{"formula": "bare θ-TaN(0001), ending in Ta", "case": "surface Ta atom (bonded to 3 N, and to O of the adsorbate; level with the adsorbate-free surface's top heavy atom; one of 3 alike) beside reacted iPrOH (split into C3H7O (on Ta) and H (on Ta)), 1.12 nm⁻² coverage", "xc": "PBEsol ΔSCF on r²SCAN+rVV10 geometries", "remark": "its lab check passed, but had no case like this; the surface is metastable, as it has a lower form; its calibration, in a metal, may not carry over; other products may be lower", "BE(Ta 4f7/2) relative to the Fermi edge with single-line experimental calibration [eV]": 22.85}
{"formula": "pristine Ta(110)", "case": "surface Ta atom (bonded to H and 10 Ta, and to Ru of the adsorbate; 0.1 Å above the adsorbate-free surface's top heavy atom) beside reacted Ru(EtCp)2 (split into C14H17Ru (on Ta) and H (on Ta)), 0.81 nm⁻² coverage", "xc": "RPBE ΔSCF on r²SCAN+rVV10 geometries", "remark": "its lab check passed, but had no case like this; other products may be lower", "BE(Ta 4f7/2) relative to the Fermi edge with single-line experimental calibration [eV]": 22.11, "binding energy offset of the tantalum 4f7/2 photoemission peak from the substrate's own peak [eV]": 0.54}
{"formula": "dehydrated amorphous SiO2 surface exposing strained silicon atoms and bearing 1.4 free OH groups per square nanometer", "case": "Ta atom (bonded to 5 N, and to O of the surface) of intact adsorbed Ta(NMe2)5, 0.69 nm⁻² coverage", "xc": "PBEsol ΔSCF on r²SCAN+rVV10 geometries", "remark": "its lab check passed, but had no case like this; one small patch, and a learned potential made the glass; the surface is metastable, as it has a lower form; its calibration, in a metal, may not carry over; at best metastable, as a reacted form is lower; less sure for a transition metal in a compound", "Ta 4f7/2 BE (vs. E_vac of the adsorbate-free surface, one-point calibration to experiment) [eV]": 30.78}
{"formula": "pristine C54 TiSi2(001)", "case": "Ta atom (in F4Ta; bonded to 4 F, and to 2 Si of the surface) of reacted TaF5 (split into F4Ta (on Si and Ti) and F (on Ti)), 0.64 nm⁻² coverage", "xc": "RPBE ΔSCF on r²SCAN+rVV10 geometries", "remark": "its lab check passed, but had no case like this; the thin slab distorts; the surface is metastable, as it has a lower form; its calibration, in a metal, may not carry over; other products may be lower; less sure for a transition metal in a compound", "BE(Ta 4f7/2) relative to the Fermi edge with single-line experimental calibration [eV]": 24.35}
{"formula": "β-Si3N4(0001) with 6.0 NH2 and 6.0 NH per nm²", "case": "Ta atom (in a molecule with no bond to the surface; bonded to 5 N) of intact adsorbed Ta(NMe2)5, coverage 0.67 per nm²", "xc": "HSE06 ΔSCF on r²SCAN+rVV10 geometries", "remark": "its lab check passed, but had no case like this; its calibration, in a metal, may not carry over; less sure for a transition metal in a compound", "Ta 4f7/2 BE (vs. E_vac of the adsorbate-free surface, one-point calibration to experiment) [eV]": 28.59}